Calculated properties

near-interface V_P at the HfO2/InP(001) interface, In-terminated, site 8.0 Å inside InP from interface 1, where the upper (001) face of InP, terminated by cations, meets HfO2, with 4 In nearest neighbours / HSE06 hybrid DFT (remark: one site in one model; a metastable level; not converged with the cell's size; this method missed its lab check) / (+3/+2) charge transition level above the VBM of InP 0.45 eV / distance below the InP CBM of the Fermi level at which charge states +3 and +2 have equal formation energy 0.88 eV / thermodynamic transition level ε(+3/+2) relative to the valence band maximum of amorphous HfO2 2.24 eV / E_C − E_t (+3/+2, a-HfO2) 3.31 eV / (+2/+1) charge transition level above the VBM of InP 0.01 eV / distance below the InP CBM of the Fermi level at which charge states +2 and +1 have equal formation energy 1.31 eV
P_In defect near the interface between Al2O3 and In-terminated InP(001), interface 1 (Al2O3 on the upper cation-terminated (001) face of InP), 0.4 Å into InP, bonded to 3 O + 2 P / TASK (remark: one site in one model; includes a wider rearrangement of the stack; a charge may be bound only by the small cell; the same calculation in HSE06 missed its lab check) / (+2/0) charge transition level above the VBM of InP 1.14 eV